Relaxed structures from a DFT study of anatase TiO2 with 2 In for Ti and 1 W for Ti in 16 formula units; lowest arrangement found, stress-free

They can include metastable forms, forms that only their symmetry keeps from distorting, and reference structures, such as a clean host or a free molecule. Many lattices were held, and may come from another functional. Learned potentials proposed many of the starting structures, and made any amorphous part.

A crystal, started in the anatase structure (2 In, 32 O, 13 Ti and 1 W atoms), loosely relaxed in PBEsol with the lattice free:
48
Lattice="7.6164 0.0008 0.0079 0.0008 7.5797 -0.0038 0.0096 -0.0044 9.8403" pbc="T T T"
O 3.801 1.879 0.258
O 3.802 5.697 0.337
O 7.61 1.77 0.624
O 7.61 5.811 0.598
O 3.806 3.888 1.875
O 3.803 7.483 1.9
O 7.611 3.73 2.189
O 7.609 0.026 2.256
In 3.8 1.903 2.428
Ti 3.802 5.683 2.407
W 7.609 1.882 2.604
Ti 7.612 5.718 2.575
O 1.894 5.668 2.913
O 5.709 5.67 2.917
O 1.804 1.88 3.035
O 5.796 1.882 3.039
O 3.799 5.702 4.451
O 7.61 5.67 4.512
O 3.796 1.857 4.643
O 7.607 1.894 4.57
Ti 1.913 5.664 4.898
Ti 5.668 5.668 4.897
Ti 1.946 1.866 5.08
Ti 5.633 1.866 5.08
O 1.911 3.789 5.324
O 5.701 3.79 5.324
O 1.861 7.554 5.362
O 5.736 7.555 5.36
O 1.935 5.69 6.905
O 5.691 5.693 6.905
O 1.91 1.865 6.965
O 5.714 1.863 6.963
Ti 1.999 3.815 7.329
Ti 5.792 3.815 7.319
Ti 1.926 7.528 7.376
Ti 5.706 7.529 7.377
O 7.62 3.8 7.612
O 3.82 3.792 7.666
O 7.62 7.528 7.828
O 3.812 7.552 7.759
O 1.989 3.809 9.251
O 5.639 3.806 9.254
O 1.893 7.563 9.345
O 5.73 7.564 9.348
Ti 3.82 3.816 9.732
Ti 3.812 0.003 9.769
In 7.624 3.798 9.802
Ti 7.619 7.529 9.762

A crystal, started in the anatase structure (In2Ti13WO32), relaxed in PBEsol with the lattice free:
{"group": "C2", "cell": {"a": 10.759, "b": 10.759, "c": 9.806, "beta": 90.13}, "sites": [["In", "4c", 0.25, 0.0032, 0.4972], ["O", "4c", 0.0001, 0.7534, 0.7069], ["O", "4c", 0.0002, 0.5042, 0.7996], ["O", "4c", 0.0003, 0.254, 0.7171], ["O", "4c", 0.0006, 0.003, 0.799], ["O", "4c", 0.1171, 0.6358, 0.4454], ["O", "4c", 0.1174, 0.8703, 0.5545], ["O", "4c", 0.1184, 0.1342, 0.4425], ["O", "4c", 0.1189, 0.3715, 0.5576], ["O", "4c", 0.1243, 0.1283, 0.0384], ["O", "4c", 0.1243, 0.8771, 0.9599], ["O", "4c", 0.1246, 0.6282, 0.0394], ["O", "4c", 0.1252, 0.3778, 0.9621], ["O", "4c", 0.2489, 0.753, 0.2003], ["O", "4c", 0.2497, 0.5029, 0.7245], ["O", "4c", 0.2498, 0.5034, 0.28], ["O", "4c", 0.2498, 0.7534, 0.7989], ["Ti", "2a", 0, 0.0054, 0], ["Ti", "2a", 0, 0.4985, 0], ["Ti", "2b", 0, 0.2539, 0.5], ["Ti", "4c", 0.1184, 0.1346, 0.2451], ["Ti", "4c", 0.127, 0.6262, 0.2341], ["Ti", "4c", 0.1276, 0.8808, 0.7656], ["Ti", "4c", 0.1295, 0.3824, 0.7567], ["Ti", "4c", 0.2466, 0.2515, 0.0005], ["W", "2b", 0, 0.7531, 0.5]]}

A crystal, started in the anatase structure (In2Ti13WO32), relaxed in r2SCAN+rVV10 with the lattice free:
{"group": "C2", "cell": {"a": 10.77, "b": 10.77, "c": 9.765, "beta": 90.13}, "sites": [["In", "4c", 0.2498, 0.0034, 0.4976], ["O", "4c", 0.0001, 0.7534, 0.7076], ["O", "4c", 0.0002, 0.5042, 0.7986], ["O", "4c", 0.0003, 0.2539, 0.7173], ["O", "4c", 0.0005, 0.003, 0.7981], ["O", "4c", 0.1172, 0.636, 0.4468], ["O", "4c", 0.1173, 0.8704, 0.5532], ["O", "4c", 0.1187, 0.1342, 0.444], ["O", "4c", 0.1192, 0.372, 0.5561], ["O", "4c", 0.1242, 0.1284, 0.038], ["O", "4c", 0.1244, 0.8772, 0.9602], ["O", "4c", 0.1246, 0.6282, 0.0392], ["O", "4c", 0.1252, 0.3778, 0.9623], ["O", "4c", 0.2489, 0.7531, 0.2013], ["O", "4c", 0.2498, 0.5034, 0.2794], ["O", "4c", 0.2498, 0.7534, 0.798], ["O", "4c", 0.2499, 0.503, 0.7247], ["Ti", "2a", 0, 0.0055, 0], ["Ti", "2a", 0, 0.4983, 0], ["Ti", "2b", 0, 0.2541, 0.5], ["Ti", "4c", 0.1191, 0.1339, 0.2459], ["Ti", "4c", 0.1269, 0.6262, 0.2345], ["Ti", "4c", 0.1277, 0.8808, 0.7653], ["Ti", "4c", 0.1291, 0.382, 0.7556], ["Ti", "4c", 0.2464, 0.2515, 0.0004], ["W", "2b", 0, 0.7532, 0.5]]}

A crystal, started in the anatase structure (In2Ti13WO32), relaxed in LDA with the lattice free:
{"group": "C2", "cell": {"a": 10.667, "b": 10.667, "c": 9.731, "beta": 90.07}, "sites": [["In", "4c", 0.2499, 0.0034, 0.4973], ["O", "4c", 0, 0.7535, 0.2926], ["O", "4c", 0.0001, 0.5042, 0.7991], ["O", "4c", 0.0002, 0.2539, 0.7163], ["O", "4c", 0.0003, 0.0029, 0.7989], ["O", "4c", 0.1175, 0.6357, 0.4449], ["O", "4c", 0.1176, 0.8709, 0.5551], ["O", "4c", 0.1187, 0.1343, 0.443], ["O", "4c", 0.1191, 0.3722, 0.5571], ["O", "4c", 0.1244, 0.8776, 0.9607], ["O", "4c", 0.1245, 0.1286, 0.0383], ["O", "4c", 0.1245, 0.6286, 0.039], ["O", "4c", 0.1249, 0.378, 0.9619], ["O", "4c", 0.2491, 0.7533, 0.2008], ["O", "4c", 0.2495, 0.7535, 0.7988], ["O", "4c", 0.25, 0.5035, 0.2795], ["O", "4c", 0.25, 0.5034, 0.7246], ["Ti", "2a", 0, 0.006, 0], ["Ti", "2a", 0, 0.4996, 0], ["Ti", "2b", 0, 0.2538, 0.5], ["Ti", "4c", 0.1215, 0.1318, 0.2447], ["Ti", "4c", 0.1266, 0.3799, 0.756], ["Ti", "4c", 0.1272, 0.6262, 0.2342], ["Ti", "4c", 0.1274, 0.8808, 0.7656], ["Ti", "4c", 0.2468, 0.2526, 0.0002], ["W", "2b", 0, 0.7532, 0.5]]}
